Computed values

Al4 N4 O1 Zn1 (space group Cmc2_1, No. 36)
functional: DFT-r2SCAN
lattice thermal conductivity along the most conductive direction at room temperature (BTE, r2SCAN): 57.12 W/m·K

Sb1 Sc1 (space group F-43m, No. 216)
functional: HSE06+D3
computed bandgap: 2.05 eV

Ag1 Al1 Se4 Zn2 (space group I-42m, No. 121)
functional: DFT-r2SCAN
shear modulus: 24 GPa
modulus of elasticity in tension: 64 GPa

Zn2Sn2Sb3As (space group C2)
functional: r2SCAN+rVV10
B0: 53 GPa